CaMnRhP₂(100) [No. 119] (5.9 Å thick layer) was studied in DFT-HSE06 (remark: doubtful), where its workfunction equals 3.88 eV.

Within DFT-PBEsol, TaV₅W₄ [No. 123] is found to have a DOS near EF (about ±0.2 eV) of 0.984 states/eV per atom.

Within DFT-r2SCAN, a (110) slab of Pd₂AuBi (~9 Å thick, outermost Au replaced by Pt) is found to have a workfunction of 4.70 eV.

AgPd₅Al [No. 1] was studied in DFT-r2SCAN, where its DOS near EF (about ±0.4 eV) equals 0.617 states/eV per atom and its formation energy referenced to the R3̄ phases of Ag₆Al and Pd₆Al equals -33.08 meV atom⁻¹.

Within DFT-r2SCAN, the (110) surface of Ti4WCo3 [P4/mmm] (10.7 Å film) is found to have a workfunction of 4.29 eV.

Within vdW-DF-cx, BaMgAg(100) [No. 129] (11.7 Å thick layer) is found to have a workfunction of 2.92 eV.

Within PBEsol0, MgGa4O7 [C2/c] is found to have a theoretical largest gap near EF of 5.132 eV and a theoretical highest occupied to lowest unoccupied eigenvalue gap of 5.132 eV.

Within r2SCAN+rVV10, Na2TlPS4 [I-42m] is found to have an E_form of -0.91 eV per atom.

Within DFT-r2SCAN, Cd₄Se₂STe [No. 8] is found to have a Se–neighbour distance averaged over the 4 closest atoms of 2.670 Å and a S–neighbour distance averaged over the 4 closest atoms of 2.591 Å.

Bi_Se× (next to 6 Ba) in Ba₂Bi₂Se₅ [No. 164] (supercell of 36 atoms) was studied in HSE06+D3(BJ), where its theoretical largest gap near EF equals 0.524 eV, its theoretical highest occupied to lowest unoccupied eigenvalue gap equals 0.000 eV and its total magnetization of the cell equals 1 μB.

Mo₂N₃(010) [No. 8] (17.1 Å thick layer) was studied in HISS (remark: doubtful: the gap is so narrow that the bands may be crossed or inverted), where its theoretical direct band gap equals 0.403 eV.

Co₂AgSn₄ [No. 166] was studied in DFT-PBEsol (remark: without LO-TO splitting), where its maximum zone-center phonon frequency (no LO-TO splitting) equals 213 cm⁻¹.

Ba2AuO2Br [R-3m] was studied in ωB97X, where its theoretical largest gap near EF equals 8.049 eV and its theoretical highest occupied to lowest unoccupied eigenvalue gap equals 8.049 eV.

TaPd₂Cu(110) [No. 123] (8.0 Å thick layer) was studied in DFT-r2SCAN (remark: doubtful), where its DOS near EF (about ±0.2 eV) equals 0.715 states/eV per atom.

The (11-20) surface of MoAlN2 [P3m1] (7.5 Å film) was studied in DFT-r2SCAN, where its E_surf equals 1.23 J/m^2.

Within DFT-HSE06, Ga_Pd (11-fold site) in Pd₂Si [No. 157] (sublattice concentration 1/18) is found to have a DOS near EF (about ±0.4 eV) of 0.149 states/eV per atom.

The (010) surface of Sc5ZrRh6 [Cmmm] (13.5 Å film) was studied in PET-OMAD-S (machine-learned potential), where its E_surf equals 1.55 J/m^2.

β-WB(100) [No. 63] (9.5 Å thick layer) was studied in TM, where its workfunction equals 4.82 eV.

Cu₂Ni₅ [No. 12] was studied in PBEsol+DMFT, where its maximum long-time d-shell magnetic moment in the paramagnetic phase equals 0.311 μB, its largest instantaneous d-shell moment m_inst equals 1.024 μB and its quasiparticle mass enhancement factor m*/mb equals 2.247.

Ni_Se× in a sheet of Ni₅SiSe₂ (supercell of 32 atoms) was studied in DFT-PBEsol (remark: doubtful: the moment doesn't fit the electron count, so bands are partly filled on this k-mesh), where its total magnetization of the cell equals 0.961 μB and its maximum atom-resolved spin moment equals 0.668 μB.

NbMoS2Se2 [Cm] was studied in rVV10 (remark: without LO-TO splitting), where its maximum zone-center phonon frequency (no LO-TO splitting) equals 363 cm⁻¹.

S substituting for O in K3WO3F3 [R3] (1 in 9) was studied in DFT-r2SCAN, where its theoretical largest gap near EF equals 3.400 eV and its theoretical highest occupied to lowest unoccupied eigenvalue gap equals 3.400 eV. In the lab, undoped K3WO3F3 (monoclinic, Cm) shows a band gap of 4.3 eV (298 K, minimum energy of interband transitions).

Within DFT-HSE06, RbBaHgBi(110) [No. 216] (11.9 Å thick layer) is found to have an E_surf of 0.28 J/m^2.

In₃GaNAs₃(010) [No. 8] (6.0 Å thick layer) was studied in HSE12s, where its theoretical direct band gap equals 1.302 eV.